DFT results

compound, space group, theory, result
La₃In₂, "Immm, orthorhombic", PET-OMat-S (machine-learned potential), bulk modulus 38 GPa
Rb₂Mg₂PSb, "P4mm, tetragonal", BLYP, shear modulus (Hill average) 13.52 GPa; Young's modulus (Hill average) 32.41 GPa; elastic constant C11 50.65 GPa; elastic constant C12 7.72 GPa; elastic constant C13 9.51 GPa